* H-covered Si(001)-2×1, reaction SiCl2(g) + H* → SiHCl2* (insertion in a surface bond) at a surface Si atom, 2.36 nm² cell: transition-state theory on r2SCAN+rVV10 (remark: not checked against measurements) log10 of the rate of crossing the barrier in s⁻¹ (from the gas at 1 Torr, per free site, 400 °C) 1.5, log10 of the rate of crossing the barrier in s⁻¹ (from the gas at 1 Torr, per free site, 600 °C) 1.5, log10 of the rate of crossing the barrier in s⁻¹ (from the gas at 1 Torr, per free site, 800 °C) 1.6, log10 of the rate of crossing the barrier in s⁻¹ (from the gas at 1 Torr, per free site, 1000 °C) 1.7, log10 of the rate constant of crossing the barrier in s⁻¹ (from the adsorbed state, 400 °C) 8.3, log10 of the rate constant of crossing the barrier in s⁻¹ (from the adsorbed state, 600 °C) 9.2